First-principles data

Hf1 O8 Pb6 (space group No. 225) by r2SCAN → average electron effective mass 0.09 m_0